Simulation summary

MnFe3Co3Pt in P4mm, no. 99 / PET-OMat-S (machine-learned potential) (remark: not the ground state) / volume 12 Å³ per atom
CsNaMgPb in Ama2, no. 40, -1.5% uniaxial strain along [001] / DFT-PBEsol (remark: doubtful: the average over energy may be far from the value at the Fermi level itself, and can even change the other way) / density of states within about 0.2 eV of the Fermi level 0.367 states/eV per atom
LiRhSe2 in P-3m1 / PET-OMAD-S (machine-learned potential) / volume 17 Å³ per atom
Sc3TiSn2N2 in P3m1, no. 156 / DFT-r2SCAN / formation energy -1.4 eV per atom
Ba3FeSb2O6 in P-3m1, no. 164 / CHGNet 0.3.0 (machine-learned potential) / bulk modulus 47 GPa
Sr2BiSbO6 in R-3, no. 148, at 4 GPa / rSCAN / computed smallest direct gap 3.462 eV
Ba3La3LuO9 in R3, no. 146 / DFT-PBEsol / volume 18 Å³ per atom
ordered Ga0.5Al0.5N in Cm, no. 8, -0.75% biaxial strain in the (100) plane / DFT-PBEsol / hole mass (harmonic mean over directions) 0.636 m_e / energy relative to the unstrained cell 1.770 meV/atom / mean in-plane stress, positive in tension -3.392 GPa
ilmenite-type LiNbO3, +2.25% uniaxial strain along [1-100], other dimensions held / DFT-PBEsol (remark: doubtful) / electron effective mass 2.35 electron masses
InPO in C2/m, no. 12 / HSE06+D3(BJ) (remark: doubtful: it includes the strain energy of another functional's geometry) / formation energy -0.7 eV per atom
TiMoMn4 in F-43m, no. 216 / MACE-MPA-0 (machine-learned potential) (remark: without LO-TO splitting) / highest zone-center phonon 282 cm⁻¹
Rh5InAl4 in P4/mmm / PET-OMAD-S (machine-learned potential) / shear modulus (Hill average) 87.37 GPa / Young's modulus (Hill average) 225.8 GPa / elastic constant C11 305.4 GPa / elastic constant C12 108.1 GPa / elastic constant C13 139.3 GPa / elastic constant C33 245.4 GPa
YRu3Si2 in P6/mmm, no. 191, -1% biaxial strain in the (10-10) plane / DFT-r2SCAN / energy relative to the unstrained cell 3.465 meV/atom / mean in-plane stress, positive in tension -3.393 GPa
UNi2Ge2 in I4/mmm, no. 139 / DFT-HSE06 (remark: not the ground state) / computed band gap 0.0 eV; vs measured: band gap 0 eV (ThCr2Si2 type, a metal, no gap)
MgCuZn2O4 in I-42m, no. 121 / DFT-PBEsol / volume 12 Å³ per atom
La2OSeF2 in R-3m, no. 166, at 8 GPa / DFT-HSE06 / computed smallest direct gap 4.227 eV
CaAl2S4 in I4/m, no. 87 / DFT-PBEsol / shear modulus (Hill average) 16.74 GPa / Young's modulus (Hill average) 40.73 GPa / elastic constant C11 47.49 GPa / elastic constant C12 4.70 GPa / elastic constant C13 4.81 GPa
Pt5Ni4Ag in P4/mmm / BEEF-vdW (remark: doubtful: it includes the strain energy of another functional's geometry) / formation energy 0.0 eV per atom
ordered Ta0.5Nb0.5N in P3m1, no. 156 / PET-MAD-S 1.6 (machine-learned potential) / formation energy -0.9 eV per atom
MgHg3Se3Te in P3m1, no. 156, +1.5% biaxial strain in the (11-20) plane / DFT-PBEsol / volume 30 Å³ per atom
B2 MnNi in Pm-3m, no. 221 / PBEsol+SOC / magnetic moment 2.1 μB per atom
Ruddlesden–Popper K3Cd2F7 / DFT (LDA) / formation energy -2.8 eV per atom
RhCo6Pt in P-6m2 / PBEsol+SOC / magnetic moment 1.4 μB per atom
CrB-type ScSi / DFT-PBEsol / volume 18 Å³ per atom
Be4ZnSe5 in I-4m2, no. 119 / mBJ (remark: doubtful) / electron effective mass 0.43 electron masses
InAl4P2As3 in I-4m2, no. 119 / DFT-PBEsol / volume 23 Å³ per atom
MnMoAs2 in Pmn21, no. 31, spins up-up-down-down / DFT (LDA) / largest spin moment on one atom 1.863 μB / energy relative to the parallel start 126.8 meV per Mn atom
Ga3Se4 in R-3m, no. 166 / r2SCAN-L / density of states within about 0.2 eV of the Fermi level 0.173 states/eV per atom
GeSb4S7 in P-3m1, +0.75% biaxial strain in the (0001) plane / EV93 (remark: doubtful) / hole mass (harmonic mean over directions) 0.551 m_e
FeB2 in P6/mmm, no. 191 / DFT-r2SCAN / magnetic moment 0.8 μB per atom
Mo2Ti2S3Te5 in P3m1 / r2SCAN+rVV10 / lattice constant a 3.475 Å / lattice constant c 26.82 Å / density 6.052 g/cm³ / mean distance to the nearest neighbour 2.592 Å
Sr3ZrFe2O9 in P4/mmm, no. 123 / DFT-PBEsol / density of states within about 0.4 eV of the Fermi level 0.225 states/eV per atom / spin polarisation near the Fermi level -44.12 % / largest spin moment on one atom 2.685 μB